Computed values

## monoclinic HfO2 [P21/c], Si on Hf's site next to W on Hf's site, net spin 1 μB at charge +1 and 2 μB at charge 0, in a metastable form at charge 0
r2SCAN results
remark: the host also self-traps holes; such barriers missed their lab check, and real ones can be far lower
classical h⁺ capture barrier (CCD curve crossing, q_initial = 0): 1.92 eV
Marcus-theory energy barrier to hole capture, initial charge 0: 1.66 eV